{"formula": "InGaZnO4 (amorphous)", "case": "O atom (bonded to 2 In and 1 Ga; 3.77 Å from the defect) (the lower in coupling of 2 such) at interstitial H (charge +1; as a hydroxyl; nearest metals Ga at 2.3 Å, In at 2.7 Å, In at 2.8 Å, Ga at 2.8 Å and In at 3.0 Å)", "xc": "LAK on r²SCAN geometries", "remark": "such values missed their lab check; a learned potential made the glass", "¹⁷O quadrupolar coupling constant C_Q [MHz]": 5.31}